Computed values

We ran PBEsol on CaRhIn2 (space group Cmcm) and found that its E_form is -0.56 eV atom⁻¹.
We ran SCAN on CsKMgPb (space group No. 40) and found that its E_form is -0.25 eV atom⁻¹.
When LiPdPtZn (space group No. 139) is calculated with vdW-DF2, the E_form is -0.61 eV atom⁻¹.
We ran r²SCAN on O6Pb2ScTa (space group No. 124) and found that its E_form is -2.60 eV atom⁻¹.
When C4Ge3Sn (space group No. 6) is calculated with PET-OMat-S (machine-learned potential), the E_form is 0.87 eV atom⁻¹.
We ran RPA@r²SCAN on Mo2NiTi (space group No. 166) and found that its E_form is 0.27 eV atom⁻¹.
We ran MACE-MPA-0 (machine-learned potential) on PdPt7Sn (space group Imm2) and found that its E_form is -0.17 eV atom⁻¹.
We ran PBEsol on LaPdSb (space group P63/mmc) and found that its E_form is -1.13 eV atom⁻¹.
When arsenic pentaselenide (space group No. 12) is calculated with HSE06+D3(BJ) (remark: doubtful: it includes the strain energy of another functional's geometry), the E_form is 0.01 eV atom⁻¹.
When Mn5Co6In (space group Cmmm) is calculated with SevenNet-l3i5 (machine-learned potential), the E_form is 0.04 eV atom⁻¹.
When Fe2PtTi3 (space group No. 123) is calculated with PBEsol, the E_form is -0.59 eV atom⁻¹.
When NaBaCdBi (space group F-43m) is calculated with PBEsol, the E_form is -0.48 eV atom⁻¹.
We ran PBEsol on Al12NbTiW2 (space group No. 47) and found that its E_form is -0.28 eV atom⁻¹.
When Se4Te2W2Zr (space group No. 156) is calculated with rVV10, the E_form is -0.44 eV atom⁻¹.
We ran LAK on Au6MnTi (space group No. 123) (remark: doubtful: it includes the strain energy of another functional's geometry) and found that its E_form is -0.08 eV atom⁻¹.
When CoNi2PtW2 (space group No. 99) is calculated with WC (remark: doubtful: it includes the strain energy of another functional's geometry), the E_form is 0.02 eV atom⁻¹.
When VIrGe (space group P-42m) is calculated with r²SCAN, the E_form is -0.39 eV atom⁻¹.
When LaNiSn (space group No. 194) is calculated with HSE06 (remark: doubtful: it includes the strain energy of another functional's geometry), the E_form is -0.64 eV atom⁻¹.
When Rh5Sn3 (space group No. 65) is calculated with WC (remark: doubtful: it includes the strain energy of another functional's geometry), the E_form is -0.38 eV atom⁻¹.
We ran PBEsol on Mg4SnTe5 (space group No. 44) and found that its E_form is -0.63 eV atom⁻¹.
When Ba3O2P2Te6 (space group No. 164) is calculated with r²SCAN, the E_form is -1.38 eV atom⁻¹.
When Ge2MgRh2Y (space group No. 164) is calculated with r²SCAN+SOC, the E_form is -0.83 eV atom⁻¹.
When AsB4P3 (space group No. 38) is calculated with LDA, the E_form is -0.36 eV atom⁻¹.
When FeMoV6 (space group No. 123) is calculated with PBEsol, the E_form is -0.11 eV atom⁻¹.